DFT results

[LDA] RuCaSr₂O₆ [P2₁/c], Ir substituting for Ru (Ir_{Ru}), substituted fraction x = 1/4: electronic DOS in a window of about ±0.4 eV centered on the Fermi energy = 0.522 states/eV per atom, electron spin polarization in an energy window around EF = 25.39 %, net spin magnetic moment per cell = 5.942 μB, maximum local spin moment = 0.976 μB
[BEEF-vdW] Co₃Fe₁₃ [P4/mmm]: electronic DOS in a window of about ±0.4 eV centered on the Fermi energy = 0.699 states/eV per atom, electron spin polarization in an energy window around EF = 6.79 %, maximum local spin moment = 2.511 μB
[r2SCAN+D3(BJ)] Pt5S4Se3Te3 [P1], neutral Se vacancy (site 1 of 3), 30-atom cell: electronic DOS in a window of about ±0.4 eV centered on the Fermi energy = 0.260 states/eV per atom
[HSE06] delta-hafnium(III) nitride, Cd substituting for Hf (Cd_{Hf}), 3.7% Cd doping: electronic DOS in a window of about ±0.4 eV centered on the Fermi energy = 0.229 states/eV per atom
[HISS] molybdenum hemicarbide [P3̄1m], Si substituting for C (Si_{C}) (site 1 of 2), substituted fraction x = 1/9: electronic DOS in a window of about ±0.4 eV centered on the Fermi energy = 0.412 states/eV per atom
[r2SCAN] Nb₂Ti₂C₃ [P1̄], neutral Ti-on-Nb antisite (Ti_{Nb}), 28 atoms per supercell: electronic DOS in a window of about ±0.4 eV centered on the Fermi energy = 0.379 states/eV per atom
[PBEsol] Bi₂Zr₄Sb [I4̄2d], P substituting for Sb (P_{Sb}), substituted fraction x = 1/4: electronic DOS in a window of about ±0.4 eV centered on the Fermi energy = 0.732 states/eV per atom
[HSE06] AlCuY [P31m], In substituting for Al (In_{Al}), substituted fraction x = 1/9: electronic DOS in a window of about ±0.4 eV centered on the Fermi energy = 0.463 states/eV per atom
[r2SCAN] SnInSb₂ [R3̄m], Ga substituting for In (Ga_{In}), substituted fraction x = 1/7: electronic DOS in a window of about ±0.4 eV centered on the Fermi energy = 0.480 states/eV per atom
[HSE03] Ni₂CoMoSi₅ [I4̄m2], neutral Mo-on-Co antisite (Mo_{Co}), 45 atoms per supercell: electronic DOS in a window of about ±0.4 eV centered on the Fermi energy = 0.293 states/eV per atom
[rSCAN] palladium monoselenide [P4₂/mmc]: electronic DOS in a window of about ±0.4 eV centered on the Fermi energy = 0.449 states/eV per atom
[r2SCAN] Pd₂CoFeP₂ [P4̄m2], Cl substituting for P (Cl_{P}), substituted fraction x = 1/8: electronic DOS in a window of about ±0.4 eV centered on the Fermi energy = 0.450 states/eV per atom
[LDA] L12 Co₃V: electronic DOS in a window of about ±0.4 eV centered on the Fermi energy = 0.991 states/eV per atom
[optPBE-vdW] Sn₃La₅Br [P6₃/mcm], neutral Sn vacancy defect (v_{Sn}), 36 atoms per supercell: electronic DOS in a window of about ±0.4 eV centered on the Fermi energy = 0.932 states/eV per atom
[AM05] Pd3In2S2 [R-3m], Se substituting for S, 1 in 8: electronic DOS in a window of about ±0.4 eV centered on the Fermi energy = 0.445 states/eV per atom
[HSE06] SrMg3Cu8 [P3m1], Ni substituting for Cu (next to 6 Cu, 3 Mg and 3 Sr), 1 in 24: electronic DOS in a window of about ±0.4 eV centered on the Fermi energy = 0.269 states/eV per atom
[MN12-L] Cu₃AsS₄ [P4̄3m], Cd substituting for Cu (Cd_{Cu}), substituted fraction x = 1/12: electronic DOS in a window of about ±0.4 eV centered on the Fermi energy = 0.232 states/eV per atom
[r2SCAN+SOC] Al₆CoRu₅ [P4/mmm], neutral Ru vacancy defect (v_{Ru}) (site 2 of 3), 24 atoms per supercell: electronic DOS in a window of about ±0.4 eV centered on the Fermi energy = 0.663 states/eV per atom
[PBEsol] Cd₂RbCsSb₂ [P4mm], Li substituting for Cd (Li_{Cd}), substituted fraction x = 1/8: electronic DOS in a window of about ±0.4 eV centered on the Fermi energy = 0.254 states/eV per atom
[HSE06] Sr₄Ba₅ [I4/mmm], neutral H interstitial (Hᵢ), 27 atoms per supercell: electronic DOS in a window of about ±0.4 eV centered on the Fermi energy = 1.182 states/eV per atom
[optPBE-vdW] Ga₂Ni₂LaMg [P3̄m1], neutral Ga vacancy defect (v_{Ga}), 24 atoms per supercell: electronic DOS in a window of about ±0.4 eV centered on the Fermi energy = 0.659 states/eV per atom
[LDA] Pd6Au5Al [Immm], neutral Au vacancy (site 2 of 3), 24-atom cell: electronic DOS in a window of about ±0.4 eV centered on the Fermi energy = 0.530 states/eV per atom
[r2SCAN] TiMoCu [P4/nmm], Ta substituting for Ti, 1 in 8: electronic DOS in a window of about ±0.4 eV centered on the Fermi energy = 0.520 states/eV per atom
[PBEsol] CuRbFCl₂ [I4/mcm], O substituting for F (O_{F}), substituted fraction x = 1/6: electronic DOS in a window of about ±0.4 eV centered on the Fermi energy = 0.308 states/eV per atom